Computed values

## wurtzite gallium(III) nitride, defect pair of substitutional S on the N site and substitutional Mn on the Ga site (S_N–Mn_Ga), q = +1, point group Cs
PBEsol at r2SCAN's lattice results
mean S–Ga distance (defect S to 3 Ga neighbours): 2.249 angstrom